First-principles data

* substitutional Ga on an Hf site near the amorphous HfO2/amorphous InGaZn4O7 interface, a-HfO2 side, 2.1 Å from interface 2, site with 8 O nearest neighbors: HSE06 (remark: one site in one model) net spin magnetic moment in charge state -1 0.00 μ_B, nearest-neighbor distance of the Ga atom, to O, charge state -1 1.839 Å, IAO-based partial atomic charge on Ga at total charge -1 1.00 e
* interstitial Zr solute atom in hydrogenated amorphous silicon carbonitride SiCN:H (39% H), charge state +3, ground-state site in each structural model, averaged over models: r2SCAN (remark: the glass is a bond-switching model) net atomic charge of Zr from Bader analysis 1.99 e, total spin magnetic moment 1 μ_B
* CH2CHCH2 loss from Ir(CH2CHCH2)3* to give Ir(CH2CHCH2)2* and CH2CHCH2* on Ir(111) with a pre-existing adlayer of 1.9 CH2CHCH2 per nm², 1.61 nm² of surface per periodic cell: harmonic transition-state theory on optB88-vdW//rev-vdW-DF2 (remark: the same calculation in rev-vdW-DF2 missed its lab check on clean surfaces' barriers; any barrier to entering the layer is left out; may be too fast, as any rise to the separated fragments isn't counted) common logarithm of the reaction probability per surface collision from the gas phase at 300 °C, layer blocking not included -0.2
* monoclinic HfO2 [P21/c], Ba on Hf's site next to Ta on Hf's site, net spin 1 μB at charge -2 and 2 μB at charge -3: DD-r²SCAN (remark: the spin is unsure; the pair isn't bound at some charges; the host also self-traps holes; such values missed their lab check) photoluminescence linewidth at 0 K for recombination of a valence-band hole with the defect in charge state -3 0.51 eV
* amorphous In-Ga-Zn-O (In:Ga:Zn = 2:1:1), O atom (bonded to 2 Ga and 1 Zn; 2.83 Å from the defect) at interstitial H (charge +1; as a hydroxyl; nearest metals Zn at 2.5 Å, In at 2.5 Å, Ga at 2.7 Å, In at 2.7 Å and In at 2.9 Å): r2SCAN (remark: such values missed their lab check; a learned potential made the glass; includes a lasting rearrangement of the glass) C_Q (e²qQ/h) of ¹⁷O -5.18 MHz, quadrupolar asymmetry parameter ηQ 0.82
* bare In0.5Ga0.5As(110), O atom (bonded to Ru, and to As and In of the surface) of intact adsorbed RuO4, coverage 0.69 per nm²: HSE06 ΔSCF on r²SCAN+rVV10 geometries (remark: its lab check passed, but had no case like this; the alloy is an ordered stand-in; a bond of the surface opens; less sure, as electrons probably drifted into a level that the hole pulls down) binding energy Eb of the oxygen 1s level with respect to the vacuum level of the surface without adsorbates (calibrated to one measured line) 536.03 eV
* Rh(Me-amd)(CO)2* -> Rh(CH3NC(CH3)NCH2)(CO)2* + H* on Rh(111) with 7.6×10¹⁴ CO cm⁻² preadsorbed, 1.57 nm² cell, Me-amd: N,N'-dimethylacetamidinate: r²SCAN+rVV10//rev-vdW-DF2 (remark: the same calculation in rev-vdW-DF2 missed its lab check on clean surfaces' barriers; any barrier to entering the layer is left out; the slab's lower magnetic state isn't used) transition-state energy relative to the gas-phase reactant -2.82 eV
* amorphous In-Zn oxide (In:Zn = 1:5), O atom (neighbours Zn at 1.94 Å (which has 4 O), Zn at 2.02 Å (4 O), Zn at 2.10 Å (4 O), In at 2.11 Å (5 O)), defect-free, quenched sample 3, 1 eV broadening, energy scale calibrated to ZnO's measured peak: LAK with a full core hole on r²SCAN geometries (remark: not checked against measurements; a learned potential made the glass) O K-edge absorption intensity at the top of peak 1 of 4 (as a cross section) 0.69 Mb, O K-edge XAS intensity at the top of peak 2 of 4 (as a cross section) 0.75 Mb, peak absorption cross section σ_peak at the oxygen K edge (3rd peak out of 4) 0.89 Mb, σ_peak (O K-edge, peak 4 of 4) 0.91 Mb
* one Cl atom on free-standing monolayer h-BN with a mono-H-terminated tetravacancy (one N and its three neighbours removed, 6 terminated rim atoms), as landed: r²SCAN+rVV10 highest harmonic normal-mode frequency of the guest with all host atoms fixed 131 cm⁻¹, guest harmonic frequency ω (mode 2 in descending order, sheet held rigid) 105 cm⁻¹
* amorphous InGaZnO4 with 6.9 × 10¹⁴ OH groups/cm², reaction O-ZnCl* + H2O → O-Zn(OH)* + HCl (co-reactant's ligand exchange; following O-H* + ZnCl2 → O-ZnCl* + HCl; the grafted Zn is bonded to one O and one OH of the surface), calculated in a cell of 1.16 square nanometers: r²SCAN+rVV10 (remark: one patch of a glass that a learned potential made) outward dipole of the supercell after the reaction and removal of any gaseous by-product, minus that of the pre-reaction surface 0.30 e Å
* all-amorphous Al2O3-on-In3GaZn2O8 stack, Ga atom (bonded to 4 O at 1.85 to 1.93 Å; 2.4 Å from the defect's centre; 1.2 Å into the amorphous In3GaZn2O8 from the interface) at an O vacancy (charge 0; 0.6 Å into the amorphous In3GaZn2O8 from the interface) in a stack: HSE06 ΔSCF (remark: atoms' shifts narrowly missed their lab check; one small model of the interface) Ga 2p CLS vs. the same atom with the defect absent 0.05 eV
* wurtzite-phase ZnO(10-10) carrying 3.0 terminal OH/nm², 3.0 bridging OH/nm² and 3.0 H2O/nm², reaction O-H* + BCl3 → O-BCl2* + HCl (first ligand exchange), cell cross-section 1.34 nm² parallel to the surface: r²SCAN+rVV10 (remark: other bonds change too) zero-point vibrational energy (ZPVE) correction to the adsorption energy of the reactant before it reacts 0.02 eV, difference in zero-point energy between the separated products and the separated reactants (products minus reactants) -0.11 eV
* hydroxylated β-Ga2O3 substrate, (010) face, OH site density 5.8 nm^-2 (terminal) and 5.8 nm^-2 (bridging), reaction O-In(NMe2)2* + H2O → O-In(NMe2)(OH)* + HNMe2 (co-reactant's ligand exchange; following O-H* + In(NMe2)3 → O-In(NMe2)2* + HNMe2; the grafted In is bonded to one O and two OH of the surface), cell cross-section 1.37 nm² parallel to the surface: ωB97M-V//r²SCAN+rVV10 (remark: r2SCAN+rVV10 missed its lab check on barriers; a barrierless path may exist; a higher saddle may lie on the way; the saddle covers only a later part of the step) Ea from the start of the path 0.03 eV, TS energy vs. separated reactants -1.17 eV
* Sb substituting for Si at the coincidence interface of Si-terminated CoSi2(111) with bcc Ta(110), one solute atom per 1.22 nm², matched at 5:8 surface cells, rotated by 24.7°, Ta strained by 0.5% and -1.5%: PBEsol (remark: the same calculation in r2SCAN missed its lab check; an idealized interface, with no sites tried inside the Ta; the conductor would break within itself first) Rice-Wang change in work of separation per solute atom, solute on the CoSi2 fracture surface (negative if embrittling) -2.24 eV
* amorphous phase of TiSi2O6, one CO molecule, at one cell's bottleneck, in a ring of 3 Ti, 4 Si and 7 O atoms, centred 2.13 Å from the nearest atom of the undisturbed glass, closest contact C to O 2.46 Å, at the transition state: r²SCAN+rVV10 (remark: a learned potential made the glass) harmonic vibrational frequency of the guest's highest mode with the glass atoms frozen 2150 cm⁻¹, 2nd highest harmonic frequency from the guest-only partial Hessian 300 cm⁻¹, rigid-host harmonic frequency ω of guest mode 3 (in descending order of frequency) 270 cm⁻¹, ω_harm of the guest (4th highest mode, fixed host) 230 cm⁻¹, ω_harm of the guest (5th highest mode, fixed host) 180 cm⁻¹
* amorphous InZnO_x (In/Zn = 1/2), Zn atom (bonded to 4 O; 2.72 Å from the defect) at an O vacancy holding one H (charge +1; as H on metal; the missing O was bonded to 3 Zn; nearest metals Zn at 1.7 Å, Zn at 1.8 Å, Zn at 2.7 Å, Zn at 2.9 Å and Zn at 3.2 Å): r2SCAN (remark: not checked against measurements; a learned potential made the glass; without the cell's charged background, about 0.2 eV higher per unit of positive charge; with the core hole its sign may differ) initial-state Zn 1s core-level binding energy shift relative to the Zn average in the defect-free film 0.29 eV, initial-state Zn 1s core-level binding energy shift relative to the same atom in the defect-free structure 0.20 eV
* 2H-MoSe2 [P63/mmc], Ni_Mo: G0W0@r²SCAN + r²SCAN+rVV10 relaxation energies (remark: less sure for a partly filled d or f shell; not converged with the cell's size; not checked against measurements) (0/1−) defect level above the top of the valence band 0.54 eV
* Ge, Y_Ge, experimental lattice constants, 0 charge state, S = 1/2, approximate C_3v symmetry: DD-PBE0 on HSE06 geometries (remark: this charge is never the stable one; probably depends on the cell's size; sensitive to the k-mesh) spin population summed over all Ge atoms 0.99 electrons, spin population summed over all Y atoms 0.01 electrons
* (101)-oriented alpha-cristobalite SiO2 with 4.9 Q3 Si-OH surface sites per nm², band of the O-H stretch of OH bonded to Hf (the 2nd highest in wavenumber of 3 such; one mode per cell) at the reacting site after the step O-HfCl(OH)2* + H2O → O-Hf(OH)3* + HCl (earlier: HfCl4 binds at O-H and loses Cl as HCl, then H2O replaces the grafted group's Cl with OH, releasing HCl (twice)), cell covering 1.6 square nanometres: r²SCAN+rVV10 (remark: such values missed their lab check in r2SCAN+rVV10; the product may have lower forms) wave number (harmonic) 3852 cm⁻¹, Morse-estimated fundamental ν01 3667 cm⁻¹, harmonic frequency with H replaced by D 2806 cm⁻¹
* aqueous [Zr(C9H6NO)(OH)(H2O)4]²⁺, distorted pentagonal bipyramidal, singlet, ligand bound by 1 phenolic O and 1 ring N; ligand, in any protonation state: 8-hydroxyquinolinate: B3LYP-D4/C-PCM with no outer waters computed Zr–O(phenol) bond length 2.064 Å, Zr-N(ring) coordination bond length 2.363 Å, Zr–OOH distance 1.917 Å, shortest Zr–O(water) distance 2.255 Å, longest Zr–water bond distance 2.317 Å
* bare Al(111) slab, surface Al atom (bonded to 4 Al, and to 2 N of the adsorbate; 0.5 Å above the adsorbate-free surface's top heavy atom) beside the adsorbed product of the step N2H4 → NH2* + NH2* (N2H4 dissociates at its N-N bond), coverage = 0.91/nm2: r²SCAN ΔSCF on r²SCAN+rVV10 geometries (remark: its lab check passed, but had no case like this; the product may have lower forms) Al 2p3/2 core-level binding energy relative to EF (calibrated against one experimental peak) 73.51 eV, Al 2p3/2 BE shift from the substrate signal 0.86 eV, Al 2p3/2 initial-state shift vs. the substrate line 0.73 eV, Al 2p3/2 final-state shift vs. the substrate line 0.13 eV
* amorphous In-Ga-Zn oxide (In:Ga:Zn = 3:2:1), O atom (bonded to 1 In, 1 Ga and 1 Zn; 2.78 Å from the defect) at interstitial H (charge -1; as H on metal; nearest metals Zn at 1.7 Å, In at 1.8 Å, In at 2.6 Å, In at 3.3 Å and Ga at 3.7 Å): r2SCAN (remark: such values missed their lab check; a learned potential made the glass; usually not the lowest form at this charge) C_Q (e²qQ/h) of ¹⁷O 4.42 MHz, quadrupolar asymmetry parameter ηQ 0.88
* hydroxylated rutile SnO2(110), with 4.7 terminal OH and 4.7 bridging OH per nm², reaction O-Sn(NMe2)3* + O → O-Sn(NMe2)2(NMeCH2)* + OH (hydrogen abstraction by a radical; following O-H* + Sn(NMe2)4 → O-Sn(NMe2)3* + HNMe2; the grafted Sn is bonded to one O and one OH of the surface), 1.29 nm² cell: r²SCAN+rVV10 (remark: sensitive to the slab's thickness; the starting surface has a lower form) difference in zero-point energy between the separated products and the separated reactants (products minus reactants) -0.05 eV
* Mo-decorated (11-21)[1-100] symmetric tilt grain boundary in hcp Ru, 1.19 at/nm² of solute: PBEsol (remark: the same calculation in r2SCAN missed its lab check) energy change on moving the solute from its most stable bulk Ru site to the most stable segregation site (negative if bound) -0.18 eV